Computed values

H/Si(001)-(2×1), reaction SiCl2(g) + H* → SiHCl2* (insertion in a surface bond) at a surface Ge atom next to Si, 2.36 nm² slab cell by HSE06-D3(BJ)//r²SCAN+rVV10 (remark: not checked against measurements) -> forward reaction barrier from the adsorbed state 0.64 eV, ETS − E(separated reactants) -0.15 eV, reverse barrier 2.16 eV, ΔE‡_overall, largest rise from any state to a subsequent one 0.64 eV
reaction MoO2Cl2(g) + 3/2 HCHO(g) → Mo(s) + 3/2 CO2(g) + 2 HCl(g) + 1/2 H2O(g) by r²SCAN+rVV10//rev-vdW-DF2 (remark: this method missed its lab check, putting depositions too far uphill) -> electronic reaction energy ΔEr -0.11 eV, ΔrG at 200 °C, pi = 1 bar for every gas -0.93 eV, ΔrG at 300 °C, pi = 1 bar for every gas -1.08 eV, ΔrG at 400 °C, pi = 1 bar for every gas -1.24 eV
gas-phase reaction Hf(OiPr)4 + H2O → Hf(OH)(OiPr)3 + iPrOH by ωB97M-V//PBE0-D3(BJ) (remark: not checked against measurements) -> enthalpy of reaction at 298 K 10.3 kJ/mol, ΔrG (298 K, 1 bar) -3 kJ/mol, ΔrG (500 K, 1 bar) -14 kJ/mol, ΔrG (700 K, 1 bar) -25 kJ/mol
otherwise Cl-covered Si(001)-2×1, reaction SiH2Cl2(g) → SiHCl2* + H* (dissociative adsorption) at the two atoms of one dimer (bare Si and bare Si), 2.36 nm² cell by RPBE//r²SCAN+rVV10 (remark: not checked against measurements) -> ΔE_ads before reaction (negative if bound) 0.06 eV, product energy referenced to the separated reactants -1.29 eV
iridium (Ir) [Fm-3m], dissolved Mo by r²SCAN (remark: this method missed its lab check on differences between solutes; this route is in doubt) -> activation energy for vacancy-mediated diffusion at equilibrium, referenced to the most stable site 4.61 eV
bare Si-Co-Si-terminated CoSi2(111) surface, reaction BuSH → SBu* + H* (by S-H scission; BuSH = butanethiol), lateral cell area: 1.10 nm² by rev-vdW-DF2//r²SCAN+rVV10 (remark: r2SCAN+rVV10 missed its lab check on barriers) -> transition-state energy relative to the adsorbed state 0.45 eV, energy of the transition state with respect to the separated reactants -0.66 eV
gaseous GaH3(PH3), name: trihydrido(phosphine)gallium by B2GP-PLYP-D3(BJ)//ωB97X-D3(BJ) (remark: not checked against measurements) -> vertical IP 10.16 eV, AIE (cation is a loosely bound fragment complex) 8.07 eV, AEA (anion rearranges) -0.03 eV, E(neutral) − E(anion) at the rearranged anion geometry 2.28 eV
the reaction SiFI3* → SiI3* + F* on Si-terminated TaSi2(10-12) by rev-vdW-DF2 (remark: this method missed its lab check; the path may rise further; only an estimate, as no saddle converged; further bonds break past the saddle) -> barrier height from the adsorbed reactant to the transition state 0.38 eV, Ea,app (from the gas-phase reactant) -0.28 eV
a-InGaZnO4 obtained at a quenching rate of 3 K ps⁻¹, O atom (bonded to 1 In and 2 Ga; 3.93 Å from the defect) at interstitial H (charge +1; as a hydroxyl; nearest metals Ga at 2.3 Å, In at 2.5 Å, In at 2.8 Å, In at 3.1 Å and Zn at 3.2 Å) by r²SCAN (remark: not checked against measurements; a learned potential made the glass; without the cell's charged background, about 0.2 eV higher per unit of positive charge; with the core hole its sign may differ) -> initial-state oxygen 1s core-electron binding energy minus its mean value in the film without defects -0.47 eV, initial-state O 1s core-level binding energy shift relative to the same atom in the defect-free structure 0.11 eV
polar orthorhombic (Pca21) ZrO2 with Ca on 3.12% of the cation sites and compensating vacancies on 1.56% of the O sites, (111) film at -1% biaxial strain, one quasi-random Zr31CaO63 cell by GGA-PBEsol (remark: not checked against measurements) -> a lattice parameter 5.236 Å, lattice constant b 5.040 Å, c-axis lattice parameter 5.075 Å
the gas-phase dissociative ionization e⁻ + FeCp(NH2) → FeCp + NH2⁺ + 2 e⁻ by ωB97M-V//ωB97X-D3(BJ) (remark: not checked against measurements; a ground state's spin is unsure) -> thermodynamic energy threshold E_thr at 0 K 14.88 eV
bare W(110), reaction [C6H13S]* + HfCp(NMe2)3 → NMe2* + [C6H13S]Hf(C5H5)(NMe2)2 (HfCp(NMe2)3 = (cyclopentadienyl)tris(dimethylamido)hafnium) at a full inhibitor layer of hexanethiol (bound by HexSH → C6H13S* + ½ H2; 6.1 per nm²), less one molecule per cell,, 1.48 nm² cell by r²SCAN+rVV10 (remark: not checked against measurements; from a constrained structure, not a true saddle; the reference layer relaxed to a lower form) -> energy of the transition state with respect to the separated reactants 6.35 eV, transition-state energy relative to the adsorbed state 7.12 eV
OH-terminated amorphous SiO2 (4.1 OH nm⁻²), band of the Si-H stretch of SiH bonded to two Cl and O (one mode per cell) at the reacting site after the step O-H* + SiHCl3 → O-SiHCl2* + HCl, lateral cell size 1.5 nm² by rev-vdW-DF2 (remark: such values missed their lab check in r2SCAN+rVV10; one small patch, and a learned potential made the glass; the product may have lower forms) -> ω_harm 2254 1/cm
sublimation 1/2 Al2(C7H13N2)2(Me)4(s) → AlC9H19N2(g) (C7H13N2 has SMILES CC(C)[N-]C1=NCCC1), molecular solid, P21/c, 2 f.u. per primitive cell by r²SCAN+rVV10//rev-vdW-DF2 (remark: the same calculation in rev-vdW-DF2 missed its lab check on differences between like compounds) -> E_sub (no ZPE or thermal corrections) 134.1 kJ/mol, heat of sublimation at 298 K 127.0 kJ/mol
a shorted capacitor of tetragonal (P4mm) PbTiO3 (001) between SrO-ended SrRuO3(001) electrodes, 17 cation planes thick, ending in TiO2, cubic perovskite SrRuO3 strained to fit the film, abrupt single-domain model, with Hf in place of all the outermost cations at its top interface, polarized away from the top interface by r²SCAN+rVV10 (remark: not checked against measurements) -> mid-film strain along the film normal, referenced to bulk with identical in-plane lattice constants -2.8 %, bulk-averaged out-of-plane polar cation–anion offset Δz_bulk 0.41 Å
Si–O bond cleavage in Si(OH)2F-OSiH3 (a cluster model of SiO2) by OH⁻ in aqueous solution, no further explicit waters, etchant at 1 mol/L, associative path by r²SCAN-D4/SMD//B3LYP-D4 (remark: this method missed its lab check; the change with temperature is unreliable; with so few waters the separated reactants lie too high, so the etchant seems too reactive) -> log10 of the per-bond transition state theory rate in s⁻¹ at 80 °C in 1 M etchant 4.6
an isolated pair of neutral Mg and Se atoms, lowest electronic state found, spin-unrestricted by scalar-relativistic r²SCAN -> number of unpaired electrons (nα − nβ) at r = 1.1 Å 0.00, number of unpaired electrons (nα − nβ) at r = 1.2 Å 0.00, number of unpaired electrons (nα − nβ) at r = 1.3 Å 0.00, number of unpaired electrons (nα − nβ) at r = 1.4 Å 0.00, number of unpaired electrons (nα − nβ) at r = 1.5 Å 0.00, number of unpaired electrons (nα − nβ) at r = 1.6 Å 0.00
non-crystalline In–Ga–Zn oxide with [In]:[Ga]:[Zn] = 1:3:2, O atom (bonded to 3 Ga at 1.86 to 2.05 Å), pristine, quenched model 5 by LAK on r²SCAN geometries (remark: such values missed their lab check; a learned potential made the glass; the sign means little, as η is near 1) -> C_Q (e²qQ/h) of ¹⁷O 4.28 MHz
tetragonal P42/nmc Hf0.5Zr0.5O2 with Ce substituting 6.25% of the cations, εxx = εyy = 0% referred to the polar phase's (001) plane, this phase's own lowest-energy orientation, one SQS realization, Hf15Zr15Ce2O64 by r²SCAN+rVV10 (remark: not checked against measurements) -> calculated energy band gap (counting any defect levels) 2.73 eV
clean Cu(111) surface, reaction Hf(OtBu)4 → C16H35HfO4* + H* (by C-H scission; Hf(OtBu)4 = tetrakis(tert-butoxo)hafnium) at a full inhibitor layer of acetylacetone (enol) (bound by Hacac → C5H7O2* + ½ H2; 2.7 per nm²), 1.48 nm² slab cell, gas phase at 10 Pa by transition-state theory on rev-vdW-DF2//r²SCAN+rVV10 (remark: not checked against measurements; the inhibitors move aside, over an unknown barrier; with estimated vibrations) -> Arrhenius activation energy Ea with the adsorbed state as initial state, T = 250 °C 1.32 eV, log10 of the surface reaction rate constant relative to the adsorbed state, k in s⁻¹, T = 250 °C -1.2, log10 kr (reverse reaction, kr in s⁻¹) at 250 °C 5.3, lg of the reactive collision probability at the surface at 250 °C -18.1
pair of neutral Cd and Ir atoms in vacuum, lowest state found, E(AB) − E(A) − E(B) by scalar-relativistic CCSD(T) (remark: not checked against measurements; lacks spin-orbit coupling, which matters here) -> interaction energy at a separation of 1.1 Å 182.9 eV, interaction energy at a separation of 1.2 Å 119.0 eV, interaction energy at a separation of 1.3 Å 77.51 eV, interaction energy at a separation of 1.4 Å 50.47 eV, interaction energy at a separation of 1.5 Å 32.96 eV, interaction energy at a separation of 1.6 Å 21.69 eV
the gas-phase dissociative electron attachment e⁻ + TeH(OSiMe3) → TeH + OSiMe3⁻ by CCSD(T)//ωB97X-D3(BJ) (remark: not checked against measurements) -> thermodynamic energy threshold E_thr at 0 K -0.32 eV
B4VY [Pbam], geometry optimized at the r²SCAN level, axis convention c < a < b by LAK -> resistivity–mean free path product for transport along a, constant-λ approximation 70.1 ×10⁻¹⁶ Ω m², resistivity–mean free path product for transport along b, constant-λ approximation 40.1 ×10⁻¹⁶ Ω m², ρλ along the c axis at constant λ 31.0 ×10⁻¹⁶ Ω m², constant-mean-free-path ρλ (harmonic mean over the three principal axes) 42.0 ×10⁻¹⁶ Ω m²
O2 adsorbed on the clean La2O3(0001) surface of the hexagonal phase, molecular adsorption, coverage 0.83 nm⁻² by RPBE-D3//r²SCAN+rVV10 (remark: not checked against measurements) -> E_ads (negative for stable adsorption) -0.07 eV
clean Ru(0001) surface, RuO4 adsorbed on a full inhibitor layer of 1,2,4-triazole (bound by triazole → C2H3N3*; 3.8 per nm²), less one molecule per cell,, lateral cell area: 1.57 nm² by transition-state theory on optB88-vdW//r²SCAN+rVV10 (remark: not checked against measurements; with estimated vibrations) -> Arrhenius Ea for molecular desorption at 250 °C 3.62 eV, log10[k_des,mol (s⁻¹)] at 150 °C -25.4, log10[k_des,mol (s⁻¹)] at 250 °C -17.2, log10[k_des,mol (s⁻¹)] at 350 °C -11.6
SiBr2I2 adspecies on the Si termination of C54 TiSi2(111) by RPBE//rev-vdW-DF2 (remark: the same calculation in rev-vdW-DF2 missed its lab check) -> adsorption energy (negative values indicate binding) 0.39 eV, E_f (vs. HBr(g), SiH4(g), HI(g), H2(g)) -2.08 eV
short-circuited MoN(0001)/ZrO2(001)/MoN(0001) capacitor with a polar Pca2_1 film and N-terminated electrodes, 8 cation layers, mismatch taken up by straining the NiAs-type MoN, abrupt interfaces, no domain walls, P = 0 taken at cubic fluorite by RPBE on r²SCAN+rVV10 geometries (remark: not checked against measurements; the electrode is strained by up to 7.6%; an electrode reconstructed) -> normal component of the electric field within the film (negative if directed against the polarisation) 7.8 MV/cm
gas-phase reaction Ni(CO)4 → Ni(CO)3 + CO by a collision-limit estimate on r²SCAN-D4//PBE0-D3(BJ) (remark: not checked against measurements) -> upper limit of log10 k∞ (k∞ in s⁻¹) at 200 °C 3.2, upper limit of log10 k∞ (k∞ in s⁻¹) at 300 °C 5.8, upper limit of log10 k∞ (k∞ in s⁻¹) at 400 °C 7.6
polar orthorhombic ZrO2 (space group 29) with cation-site Y at 12.5% and compensating O vacancies on 3.12% of the O sublattice, (111) film, 0% biaxial strain, one Zr28Y4O62 SQS by r²SCAN+rVV10 (remark: not checked against measurements; a more distorted form of the stress-free polar phase is lower) -> a lattice parameter 5.280 Å, lattice constant b 5.106 Å, c-axis lattice parameter 5.160 Å
rutile-type TiO2–SiO2 superlattice with (100) interfaces, 2 and 1 cation planes in turn, stress-free, space group Pnnm, the ideal rutile cell's axes by PBEsol on r²SCAN+rVV10 geometries (remark: not checked against measurements) -> mean Ti Born charge Z* parallel to a 4.78 e, average Z*bb(Ti) 4.73 e, average Born effective charge of Ti along the c axis 7.58 e, mean Si Born charge Z* parallel to a 5.40 e, average Z*bb(Si) 5.24 e, average Born effective charge of Si along the c axis 4.20 e
Σ3 (112) symmetric tilt grain boundary about the [1-10] axis in CsCl-type NiAl, with an interstitial N, solute coverage 1.24 atoms/nm² by r²SCAN (remark: not checked against measurements) -> segregation energy at the most favourable site relative to the corresponding bulk NiAl site, negative if bound -0.69 eV
Si–Ge bond cleavage in Si(OH)3-GeH3 (a cluster model of SiGe) by OH⁻ in aqueous solution, extra explicit waters: 3, etchant: 1 M, mechanism: associative by ωB97M-V/SMD//B3LYP-D4 (remark: this method missed its lab check; ωB97M-V's barriers for Ge and SiGe are far above those from measured etch rates) -> ΔE‡_elec(gas) contribution to ΔG‡ (25 °C) 23.8 kJ/mol, implicit solvation contribution to the free energy barrier at 25 °C 21.1 kJ/mol, ZPE correction to the activation free energy at 25 °C -1.8 kJ/mol, ΔH_therm contribution to ΔG‡(25 °C) -4.0 kJ/mol, entropic component of the activation free energy (−TΔS, 25 °C) 12.3 kJ/mol